Relaxed structures from a DFT study of these cases:
- C on O's site with added H near the interface of amorphous Al2O3 on amorphous InGaZn4O7
- C on O's site near the interface of amorphous Al2O3 on amorphous InGaZn4O7

They can include metastable forms and reference structures, such as a clean host or a free molecule. Learned potentials proposed many of the starting structures, and made any amorphous part.

A periodic cell (Al52CGa11In11O154Zn44), relaxed in r2SCAN:
273
Lattice="11 0 0 0 11 0 0 0 25.5228" pbc="T T T"
O 2.221 0.349 0.021
Zn 3.615 4.43 0.038
Al 3.66 1.382 0.061
Zn 0.587 1.35 0.2
O 5.565 3.926 0.175
O 8.593 7.774 0.185
Al 10.724 4.599 0.347
Zn 2.291 6.982 0.363
Zn 10.554 7.922 0.406
Zn 5.117 8.656 0.369
Ga 6.687 0.526 0.516
O 7.043 9.756 0.593
In 7.592 5.833 0.658
O 3.239 8.856 0.799
Zn 8.652 2.332 1.438
O 3.012 5.614 1.447
O 6.032 7.214 1.432
O 3.977 1.896 1.724
O 10.446 1.563 1.835
O 6.905 1.377 2.137
O 7.775 4.003 2.069
O 10.867 4.484 2.138
O 0.877 7.614 2.078
In 7.757 8.464 2.129
In 5.723 3.202 2.276
Zn 4.486 6.529 2.38
Zn 1.363 5.717 2.572
O 8.72 6.616 2.587
Zn 2.358 8.9 2.628
Zn 10.704 10.905 2.816
Ga 3.043 0.95 3.039
O 9.529 9.37 2.99
O 1.663 10.68 3.045
Zn 0.331 2.796 3.166
O 4.88 4.879 3.326
Zn 10.466 7.661 3.494
O 3.781 7.891 3.625
In 8.928 4.827 3.662
O 6.938 9.561 3.68
Zn 6.317 0.601 3.839
O 2.154 2.429 3.8
O 4.404 10.97 3.793
O 5.478 2.494 4.387
Zn 5.237 8.945 4.447
O 1.922 5.44 4.45
In 3.421 3.845 4.63
Ga 8.634 9.992 4.644
O 10.178 3.361 4.705
O 10.253 0.161 4.816
O 0.913 8.356 4.811
Zn 5.715 5.75 4.856
O 9.93 6.297 5.071
Zn 2.589 7.269 5.065
Zn 1.005 10.314 5.211
O 7.536 5.001 5.294
O 7.632 0.405 5.391
O 6.326 7.379 5.598
Zn 4.292 0.563 5.651
In 0.348 4.816 5.772
Zn 9.401 1.576 5.924
O 8.892 8.619 5.861
Ga 8.095 6.838 5.966
O 2.434 0.293 6.131
O 4.616 4.636 6.092
In 6.418 3.222 6.185
O 4.935 9.726 6.211
In 10.754 7.938 6.565
O 1.772 3.595 6.717
O 3.221 7.652 6.838
Zn 6.571 10.733 6.902
O 5.365 1.426 7.046
Zn 1.502 1.661 7.013
O 8.174 2.466 7.162
Zn 5.343 8.103 7.27
Zn 2.888 9.586 7.26
O 0.798 9.518 7.352
O 0.483 6.163 7.472
O 10.676 1.507 7.589
O 8.62 6.793 7.796
Zn 4.597 5.057 7.981
O 6.165 3.965 8.235
Zn 2.277 6.777 8.234
O 6.692 9.478 8.362
Zn 0.008 10.814 8.514
Zn 4.151 1.144 8.558
Zn 9.666 2.841 8.599
Ga 1.871 3.81 8.587
O 5.503 6.686 8.564
Zn 6.936 2.259 8.746
O 2.491 2.093 8.917
Zn 7.212 5.55 8.858
O 3.795 10.237 8.865
Zn 10.124 5.696 8.959
O 3.032 5.115 9.13
In 8.242 8.405 9.264
O 8.693 4.386 9.414
O 0.298 4.028 9.485
O 9.485 10.082 9.578
O 5.672 1.237 9.864
O 2.07 7.71 9.853
Zn 5.581 10.081 9.992
O 8.486 1.94 10.138
O 1.092 10.947 10.16
O 10.174 7.084 10.351
O 7.417 6.932 10.485
Zn 5.448 7.117 10.455
In 2.753 9.513 10.579
Ga 8.425 0.21 10.693
In 2.029 1.654 11.028
Ga 8.259 3.607 11.126
Ga 0.848 7.209 11.104
O 7.211 9.952 11.132
Zn 3.314 5.109 11.164
O 4.655 8.726 11.193
Zn 10.78 10.048 11.244
Ga 5.343 2.276 11.343
O 3.636 3.128 11.408
O 6.462 3.751 11.427
Zn 0.192 4.356 11.528
O 3.333 0.163 11.678
Zn 8.796 6.747 11.851
O 0.385 2.496 12.034
O 9.354 4.837 12.008
O 1.552 5.722 12.008
O 4.793 6.044 11.992
O 0.829 8.749 12.088
O 9.469 0.065 12.241
O 5.574 1.185 12.851
Ga 9.98 1.663 13.041
Zn 5.916 4.859 13.044
Zn 4.756 7.81 13.001
Zn 7.559 9.587 12.996
O 8.343 2.551 13.098
Al 3.973 0.46 13.271
O 8.836 8.058 13.334
Zn 4.015 3.305 13.503
O 2.918 1.715 13.796
O 2.996 7.587 13.799
Zn 10.762 8.512 13.769
Zn 8.961 4.458 13.947
Al 1.98 6.139 14.015
O 7.455 5.65 14.08
O 6.302 8.403 14.127
Zn 1.322 2.736 14.175
O 2.634 4.491 14.164
Ga 6.869 1.941 14.266
O 0.342 6.774 14.332
O 4.154 10.058 14.348
O 0.013 1.227 14.414
O 10.648 3.927 14.502
O 7.155 10.837 14.597
C 5.647 3.459 14.784
Al 7.768 7.362 14.831
O 1.166 9.647 14.756
Al 2.794 8.957 14.89
Al 5.728 9.832 15.272
Al 0.321 10.981 15.545
O 4.498 3.035 15.774
Al 6.281 5.1 15.819
O 7.997 1.851 15.885
Al 3.094 4.44 16.019
O 4.529 5.627 15.982
O 2.015 6.074 16.037
O 9.198 7.699 15.979
O 9.69 10.345 15.988
Al 8.127 0.144 16.105
Al 0.344 6.792 16.106
O 1.605 3.276 16.225
Al 10.916 3.941 16.208
O 6.879 6.702 16.251
O 3.261 8.521 16.521
O 5.366 0.257 16.553
O 6.443 9.081 16.715
O 7.7 4.373 16.825
O 10.394 5.523 16.849
O 0.969 0.559 16.992
Al 9.821 8.928 17.044
Al 4.904 1.871 17.067
O 0.473 8.284 17.113
O 10.017 2.964 17.288
Al 3.601 6.446 17.358
Al 1.661 2.023 17.495
Al 8.123 2.709 17.455
Al 8.764 5.549 17.614
O 7.759 0.011 17.84
Al 6.491 7.579 17.789
Al 2.076 8.713 17.824
O 3.352 1.616 17.9
O 3.219 4.666 17.867
Al 6.099 10.337 18.006
O 6.217 2.578 18.076
O 5.1 6.622 18.408
O 7.849 6.7 18.621
O 2.546 7.226 18.6
O 9.555 9.462 18.716
O 2.333 10.105 18.844
O 1.184 2.951 18.923
O 8.845 1.962 19.061
Al 10.273 3.124 19.121
O 5.973 8.907 19.086
O 9.224 4.628 19.152
Al 8.98 0.191 19.25
O 5.168 0.285 19.326
Al 3.4 0.459 19.254
Al 2.582 4.185 19.422
Al 5.808 3.166 19.681
O 1.228 5.312 20.034
Al 5.257 5.999 20.046
O 4.005 3.126 20.094
O 6.511 4.754 20.063
Al 10.093 8.539 20.101
Al 8.223 5.681 20.183
O 0.823 8.451 20.15
O 10.746 0.298 20.275
Al 2.115 6.986 20.309
Al 1.266 10.191 20.412
O 9.438 7.019 20.511
O 3.647 5.623 20.628
Al 5.081 8.695 20.587
O 7.827 10.858 20.596
O 2.51 0.488 20.796
Al 6.178 0.411 20.875
O 10.611 3.069 20.951
O 3.361 8.382 20.992
O 5.998 2.143 21.127
O 5.913 7.214 21.189
Al 0.65 4.412 21.412
Al 10.811 1.468 21.68
O 9.597 9.23 21.68
O 5.346 10.052 21.658
Al 4.341 2.673 21.834
O 2.248 3.8 22.056
O 8.4 5.599 22.056
O 1.882 6.662 22.131
Al 9.087 7.333 22.219
Al 8.47 10.527 22.253
O 1.024 10.104 22.369
Al 3.345 5.369 22.497
Al 2.417 0.362 22.584
O 9.305 1.171 22.554
O 4.037 1.193 22.769
O 4.771 4.12 22.817
Al 3.015 8.105 22.752
O 6.891 0.37 23.015
O 1.132 1.648 22.953
O 10.841 4.853 22.954
O 7.683 7.983 23.016
Al 6.024 7.257 23.079
O 4.26 6.868 23.162
Al 9.013 4.612 23.34
O 10.488 7.53 23.313
O 7.606 3.415 23.408
Al 10.675 9.352 23.378
Al 5.122 10.614 23.391
O 3.313 9.891 23.507
Al 7.958 1.7 23.569
Al 0.873 6.381 23.657
Al 1.703 3.293 23.776
O 9.015 9.985 23.923
Al 6.09 4.253 24.001
O 2.338 5.128 24.096
O 5.802 8.909 24.099
O 6.57 5.92 24.22
O 1.986 7.898 24.229
Al 7.746 8.923 24.567
O 3.075 2.767 24.767
Al 2.169 9.603 25.022
O 5.09 0.449 25.101
O 0.443 3.183 25.108
O 9.117 4.762 25.128
O 0.347 9.576 25.097
O 8.057 1.512 25.297
O 0.392 6.162 25.428

A periodic cell (Al52CGa11In11O154Zn44, charge +4), relaxed in r2SCAN:
273
Lattice="11 0 0 0 11 0 0 0 25.5228" pbc="T T T"
Al 3.644 1.377 0.003
Zn 3.575 4.408 0.044
Zn 0.571 1.356 0.171
O 5.533 3.921 0.167
O 8.57 7.753 0.193
Al 10.69 4.591 0.369
Zn 2.264 6.978 0.389
Zn 10.522 7.897 0.439
Zn 5.102 8.671 0.37
Ga 6.654 0.497 0.518
O 6.997 9.723 0.59
In 7.565 5.822 0.655
O 3.221 8.857 0.791
Zn 8.625 2.325 1.387
O 2.988 5.595 1.449
O 6.017 7.208 1.418
O 3.95 1.89 1.675
O 10.422 1.565 1.803
O 7.758 3.991 2.047
O 6.884 1.365 2.125
O 0.877 7.604 2.099
In 7.729 8.449 2.132
In 5.715 3.188 2.232
O 10.83 4.479 2.167
Zn 4.47 6.522 2.345
Zn 1.344 5.699 2.567
O 8.704 6.615 2.607
Zn 2.366 8.888 2.607
Zn 10.647 10.889 2.716
Ga 3.046 0.958 2.996
O 9.519 9.352 2.987
O 1.648 10.691 2.969
Zn 0.312 2.767 3.156
O 4.895 4.872 3.28
Zn 10.456 7.649 3.471
In 8.926 4.803 3.623
O 3.792 7.891 3.61
O 6.941 9.575 3.685
Zn 6.307 0.595 3.823
O 2.14 2.404 3.809
O 4.374 10.968 3.799
O 5.435 2.48 4.37
O 1.928 5.452 4.445
Zn 5.224 8.973 4.411
In 3.434 3.852 4.55
Ga 8.648 10.002 4.63
O 10.165 3.353 4.711
O 10.277 0.167 4.776
Zn 5.744 5.765 4.779
O 0.962 8.417 4.814
Zn 2.618 7.271 5.049
Zn 1.092 10.386 4.958
O 9.931 6.348 5.066
O 7.549 4.998 5.272
O 7.649 0.425 5.374
O 6.35 7.381 5.564
Zn 4.275 0.562 5.652
In 0.339 4.837 5.722
Zn 9.386 1.586 5.858
Ga 8.126 6.857 5.897
O 8.895 8.665 5.91
O 4.615 4.666 6.022
O 2.394 0.226 6.146
In 6.405 3.241 6.117
O 4.963 9.739 6.208
In 10.794 8.005 6.51
O 1.706 3.567 6.683
O 3.271 7.656 6.829
Zn 1.434 1.65 6.898
Zn 6.597 10.72 6.866
O 5.386 1.429 7.047
O 8.164 2.479 7.135
Zn 5.329 8.079 7.185
Zn 2.888 9.59 7.269
O 0.478 6.176 7.444
O 10.659 1.422 7.59
O 0.887 9.256 7.703
O 8.571 6.767 7.767
Zn 4.574 5.126 7.872
O 6.105 3.962 8.193
Zn 2.194 6.914 8.204
O 6.714 9.551 8.417
Zn 4.146 1.217 8.52
Zn 9.646 2.806 8.509
Ga 1.844 3.833 8.511
O 5.565 6.709 8.547
Zn 0.009 10.745 8.491
Zn 6.884 2.229 8.641
Zn 7.197 5.516 8.644
O 2.488 2.136 8.905
Zn 10.141 5.703 8.856
O 3.807 10.319 8.873
O 2.996 5.168 9
In 8.244 8.361 9.155
O 8.7 4.438 9.289
O 0.305 4.004 9.493
O 9.438 10.05 9.614
O 5.641 1.375 9.904
O 2.295 7.658 9.967
Zn 5.599 10.211 9.961
O 8.526 1.981 10.117
O 1.087 10.915 10.195
O 10.189 7.071 10.289
Zn 5.453 7.312 10.351
In 2.789 9.616 10.575
Ga 8.411 0.241 10.666
O 7.411 7.101 10.654
In 1.978 1.683 10.904
Ga 8.304 3.681 10.94
Zn 3.357 5.33 10.9
Ga 0.862 7.247 10.986
O 4.671 8.861 11.181
Zn 10.747 9.977 11.211
Ga 5.363 2.444 11.342
O 3.655 3.289 11.35
O 7.04 10.288 11.308
O 6.549 3.865 11.43
Zn 0.213 4.335 11.459
O 3.342 0.344 11.747
O 9.369 4.854 11.943
O 4.751 6.175 11.932
Zn 8.912 6.858 11.85
O 1.56 5.757 11.96
O 0.429 2.488 12.104
O 0.735 8.667 12.109
O 9.472 0.028 12.211
Zn 6.333 5.407 12.563
Zn 4.718 7.989 12.93
Ga 9.972 1.599 12.978
Zn 7.573 9.541 12.961
O 5.497 1.63 13.078
O 8.352 2.529 13.152
Zn 3.464 3.55 13.208
Al 3.955 0.657 13.353
O 8.833 8.066 13.508
Al 1.99 6.293 13.692
Zn 9.077 4.398 13.826
O 3.004 7.731 13.772
Zn 10.773 8.485 13.834
O 2.901 1.886 13.973
O 7.571 5.66 14.075
O 6.252 8.423 14.118
Ga 7.028 1.691 14.196
Zn 1.155 2.55 14.27
O 2.634 4.776 14.294
O 4.172 10.188 14.312
O 10.767 1.204 14.524
O 10.719 3.947 14.513
O 0.525 6.812 14.51
O 7.117 10.808 14.59
O 1.1 9.732 14.669
O 5.497 4.145 14.774
Al 2.752 9.129 14.846
Al 7.641 7.48 14.962
Al 5.677 9.792 15.323
C 4.644 3.526 15.597
Al 6.785 5.061 15.592
Al 0.18 10.914 15.586
O 7.849 1.807 15.91
O 5.015 2.369 15.865
O 9.574 10.144 15.968
Al 2.846 4.412 16.123
O 6.383 6.63 16.101
Al 8.055 0.05 16.166
Al 10.854 3.882 16.231
O 1.541 3.205 16.265
O 2.399 6.161 16.338
Al 0.703 6.73 16.252
O 8.953 7.374 16.296
O 3.192 8.862 16.486
O 5.382 0.004 16.683
O 7.971 4.411 16.668
O 6.72 8.995 16.651
O 10.659 5.494 16.92
O 0.894 0.494 17.001
O 0.458 8.28 17.091
Al 9.738 8.772 17.098
O 10.006 2.865 17.292
Al 5.014 1.52 17.492
Al 8.149 2.699 17.504
Al 1.622 1.928 17.57
Al 8.946 5.707 17.56
Al 6.391 7.454 17.745
Al 3.404 6.282 17.828
Al 2.058 8.877 17.803
O 7.764 0.033 17.904
O 3.313 1.535 17.967
O 3.221 4.523 17.958
O 6.297 2.624 18.145
Al 6.196 10.192 18.068
O 5.046 6.439 18.4
O 7.747 6.613 18.543
O 2.459 7.395 18.696
O 9.536 9.446 18.716
O 1.171 2.907 18.969
O 5.778 8.78 18.996
O 2.266 10.15 18.952
O 8.836 1.981 19.114
O 9.256 4.659 19.071
O 5.206 0.36 19.249
Al 10.274 3.126 19.154
Al 9.01 0.207 19.305
Al 3.372 0.451 19.392
Al 2.583 4.093 19.614
Al 5.866 3.151 19.774
O 1.197 5.334 20.02
O 4.041 3.025 20.138
O 6.542 4.736 20.116
Al 5.27 5.944 20.118
Al 10.031 8.568 20.138
Al 8.218 5.646 20.152
O 0.747 8.472 20.248
O 10.706 0.311 20.303
Al 1.972 7.058 20.384
O 9.332 7.052 20.456
Al 1.212 10.205 20.52
O 3.637 5.546 20.596
Al 4.993 8.657 20.599
O 7.816 10.795 20.587
O 2.474 0.496 20.899
Al 6.217 0.406 20.959
O 10.567 3.101 20.968
O 3.295 8.35 21.027
O 6.036 2.129 21.198
O 5.881 7.216 21.181
Al 0.595 4.46 21.426
O 5.261 10.063 21.584
Al 10.768 1.499 21.714
O 9.569 9.219 21.712
Al 4.364 2.625 21.898
O 2.211 3.812 21.985
O 8.433 5.566 22.024
O 1.846 6.625 22.148
Al 9.058 7.307 22.214
Al 8.456 10.503 22.276
O 0.961 10.137 22.439
O 9.252 1.165 22.544
Al 3.313 5.343 22.503
Al 2.365 0.373 22.687
O 4.025 1.161 22.82
O 4.75 4.11 22.812
Al 3 8.076 22.794
O 6.847 0.335 22.952
O 1.083 1.687 22.971
O 10.824 4.833 22.991
O 7.66 7.962 23.013
O 4.24 6.831 23.147
Al 6.002 7.243 23.095
O 10.461 7.507 23.306
O 7.57 3.41 23.402
Al 8.985 4.595 23.355
Al 10.634 9.331 23.427
Al 5.073 10.57 23.387
Al 7.899 1.692 23.549
O 3.287 9.847 23.502
Al 0.84 6.364 23.689
Al 1.655 3.316 23.772
O 8.979 9.978 23.948
Al 6.065 4.247 24.007
O 2.304 5.106 24.08
O 5.767 8.892 24.07
O 6.564 5.907 24.206
O 1.955 7.87 24.243
Al 7.723 8.894 24.575
O 3.056 2.769 24.722
Al 2.134 9.579 25.024
O 5.067 0.409 25.092
O 0.433 3.194 25.135
O 9.089 4.743 25.139
O 0.315 9.539 25.14
O 8 1.485 25.27
O 2.193 0.352 25.426
O 0.369 6.15 25.456

A periodic cell (Al52CGa11In11O154Zn44, charge +4), relaxed in r2SCAN:
273
Lattice="11 0 0 0 11 0 0 0 25.5228" pbc="T T T"
Al 3.641 1.391 0.015
Zn 3.585 4.425 0.067
Zn 0.567 1.369 0.209
O 5.545 3.941 0.17
O 8.57 7.763 0.176
Al 10.683 4.604 0.388
Zn 2.233 7.009 0.433
Zn 5.099 8.673 0.366
Ga 6.639 0.498 0.531
Zn 10.512 7.908 0.475
O 6.981 9.722 0.576
In 7.558 5.813 0.67
O 3.221 8.882 0.795
Zn 8.618 2.306 1.42
O 6.005 7.205 1.397
O 2.984 5.609 1.452
O 3.952 1.885 1.684
O 10.417 1.556 1.817
O 6.879 1.355 2.134
O 7.755 3.974 2.058
O 0.885 7.606 2.093
In 7.726 8.44 2.126
O 10.832 4.482 2.177
In 5.712 3.185 2.262
Zn 4.476 6.517 2.362
Zn 1.351 5.69 2.589
O 8.685 6.59 2.564
Zn 2.377 8.897 2.635
Zn 10.662 10.88 2.746
Ga 3.051 0.954 3.02
O 9.524 9.333 2.967
O 1.652 10.688 2.984
Zn 0.311 2.766 3.169
O 4.879 4.865 3.296
Zn 10.468 7.648 3.493
In 8.92 4.803 3.636
O 3.794 7.888 3.612
O 6.942 9.56 3.671
Zn 6.309 0.586 3.842
O 2.141 2.407 3.803
O 4.383 10.957 3.797
O 5.446 2.474 4.378
Zn 5.242 8.945 4.432
O 1.929 5.444 4.455
In 3.423 3.837 4.594
Ga 8.646 9.977 4.623
O 10.16 3.34 4.71
O 10.276 0.14 4.775
Zn 5.732 5.747 4.804
O 0.948 8.387 4.807
O 9.931 6.32 5.044
Zn 1.08 10.35 5.017
Zn 2.615 7.263 5.053
O 7.544 4.993 5.28
O 7.654 0.396 5.372
O 6.338 7.37 5.566
Zn 4.297 0.538 5.66
In 0.333 4.82 5.729
Zn 9.39 1.565 5.857
Ga 8.107 6.837 5.929
O 8.894 8.628 5.879
O 4.624 4.639 6.048
O 2.419 0.224 6.136
In 6.415 3.228 6.144
O 4.983 9.728 6.213
In 10.779 7.973 6.524
O 1.738 3.558 6.656
O 3.265 7.654 6.821
Zn 1.457 1.637 6.899
Zn 6.621 10.695 6.886
O 5.408 1.407 7.049
O 8.165 2.449 7.126
Zn 5.336 8.078 7.21
Zn 2.875 9.574 7.287
O 0.476 6.154 7.449
O 10.673 1.437 7.563
O 0.861 9.331 7.588
O 8.581 6.759 7.782
Zn 4.595 5.081 7.907
O 6.13 3.941 8.225
Zn 2.231 6.85 8.187
O 6.734 9.501 8.417
Zn 4.165 1.161 8.511
Zn 9.645 2.796 8.495
Ga 1.853 3.811 8.492
O 5.537 6.689 8.541
Zn 10.998 10.761 8.485
Zn 6.898 2.201 8.663
Zn 7.196 5.521 8.756
O 2.528 2.127 8.884
Zn 10.124 5.68 8.878
O 3.813 10.275 8.883
O 3.004 5.133 9.02
In 8.262 8.334 9.232
O 8.705 4.384 9.295
O 0.317 3.977 9.469
O 9.477 10.028 9.61
O 5.649 1.287 9.903
O 2.226 7.689 9.893
Zn 5.624 10.151 9.973
O 8.511 1.917 10.092
O 1.105 10.931 10.157
O 10.142 7.058 10.313
Zn 5.419 7.266 10.351
O 7.388 6.957 10.595
In 2.781 9.589 10.593
Ga 8.442 0.194 10.688
In 2.023 1.68 10.887
Zn 3.335 5.191 10.938
Ga 8.313 3.605 10.958
Ga 0.836 7.243 10.95
O 4.67 8.827 11.198
Zn 10.795 9.985 11.204
Ga 5.361 2.36 11.337
O 7.142 10.099 11.268
O 3.65 3.215 11.446
O 6.54 3.781 11.407
Zn 0.223 4.311 11.438
O 3.289 0.295 11.791
O 9.403 4.771 11.912
O 1.551 5.753 11.915
O 4.706 6.129 11.906
Zn 8.825 6.736 11.918
O 0.519 2.489 12.118
O 0.822 8.678 12.079
O 9.53 0.029 12.219
Zn 6.273 5.329 12.538
Zn 4.738 7.926 12.937
O 5.57 1.437 12.996
Ga 10.06 1.601 12.985
Zn 7.634 9.455 12.989
O 8.423 2.48 13.07
Al 3.982 0.606 13.357
Zn 3.806 3.509 13.37
O 8.893 8.034 13.498
Al 1.975 6.242 13.639
Zn 8.966 4.398 13.826
O 7.602 5.731 13.807
O 3.03 7.65 13.805
Zn 10.789 8.482 13.769
Ga 7.108 1.696 14.127
O 3.046 1.851 14.117
Zn 1.285 2.617 14.152
O 6.278 8.333 14.156
O 2.518 4.684 14.259
O 4.192 10.109 14.284
O 10.637 3.902 14.448
O 10.929 1.204 14.489
O 0.523 6.798 14.469
O 7.156 10.786 14.579
O 1.122 9.669 14.7
C 5.18 3.801 14.752
Al 2.778 9.07 14.847
Al 7.583 7.173 14.909
O 6.309 3.311 14.968
Al 5.709 9.784 15.237
Al 0.217 10.901 15.566
O 8.08 1.741 15.885
O 4.695 4.395 15.854
O 9.6 10.126 15.958
Al 10.925 3.946 16.123
Al 2.815 4.509 16.063
Al 8.079 0.012 16.151
O 1.584 3.245 16.218
O 6.466 6.423 16.195
Al 0.691 6.773 16.201
O 2.389 6.231 16.325
O 8.91 7.362 16.351
O 5.424 0.221 16.542
O 3.215 8.887 16.509
O 6.534 9.011 16.667
O 10.66 5.519 16.86
O 0.837 0.482 17.033
O 7.928 4.361 16.959
Al 6.195 4.818 16.99
O 0.473 8.269 17.127
Al 9.753 8.766 17.084
Al 8.471 2.682 17.328
O 10.227 2.915 17.283
Al 1.519 1.972 17.511
Al 4.933 1.544 17.559
Al 8.968 5.745 17.568
Al 6.413 7.492 17.699
Al 3.396 6.292 17.806
Al 2.076 8.899 17.816
O 3.228 1.57 17.882
O 3.148 4.554 17.928
O 7.705 10.984 17.891
O 5.863 3.03 17.958
Al 6.083 10.219 17.996
O 5.149 6.178 18.258
O 7.711 6.604 18.583
O 2.579 7.442 18.735
O 9.53 9.456 18.702
O 5.633 8.768 18.944
O 8.854 2.003 18.98
O 1.187 2.91 18.985
O 2.272 10.18 18.965
O 5.158 0.466 19.128
O 9.378 4.737 19.116
Al 10.327 3.184 19.171
Al 8.991 0.208 19.261
Al 3.294 0.553 19.375
Al 2.541 4.106 19.564
Al 5.738 3.203 19.755
O 1.214 5.348 20.033
O 3.946 3.013 20.122
O 6.549 4.728 20.101
Al 5.305 5.963 20.13
Al 10.037 8.592 20.129
Al 8.263 5.654 20.168
O 0.755 8.484 20.225
O 10.686 0.331 20.29
Al 1.992 7.081 20.398
O 9.327 7.088 20.458
Al 1.203 10.226 20.519
O 3.669 5.572 20.573
Al 4.948 8.699 20.596
O 7.822 10.855 20.578
O 2.434 0.548 20.904
Al 6.254 0.466 21.044
O 10.581 3.11 20.974
O 5.97 2.171 21.142
O 3.271 8.384 21.065
O 5.874 7.267 21.154
Al 0.619 4.469 21.447
O 5.234 10.129 21.539
Al 10.779 1.506 21.719
O 9.571 9.243 21.701
Al 4.255 2.664 21.904
O 2.244 3.809 22.006
O 8.446 5.581 22.023
O 1.854 6.623 22.153
Al 9.062 7.332 22.213
Al 8.48 10.533 22.264
O 0.94 10.168 22.432
O 9.257 1.19 22.549
Al 3.32 5.361 22.519
Al 2.343 0.392 22.703
O 4.004 1.177 22.816
O 4.753 4.13 22.796
Al 2.999 8.088 22.821
O 6.842 0.382 22.914
O 1.077 1.714 22.984
O 10.832 4.838 22.998
O 7.658 7.982 23.003
O 4.248 6.846 23.14
Al 6.005 7.263 23.097
O 10.471 7.524 23.291
O 7.572 3.421 23.394
Al 8.985 4.612 23.364
Al 10.633 9.344 23.44
Al 5.043 10.591 23.386
O 3.272 9.864 23.501
Al 7.913 1.71 23.57
Al 0.842 6.376 23.705
Al 1.654 3.335 23.807
O 8.97 10 23.937
Al 6.063 4.258 24.006
O 5.752 8.92 24.042
O 2.306 5.121 24.089
O 6.573 5.918 24.186
O 1.955 7.879 24.256
Al 7.725 8.907 24.573
O 3.073 2.79 24.726
Al 2.127 9.594 25.042
O 5.065 0.43 25.078
O 9.086 4.747 25.142
O 0.309 9.547 25.143
O 0.439 3.208 25.16
O 7.992 1.481 25.28
O 2.185 0.374 25.405
O 0.354 6.162 25.457
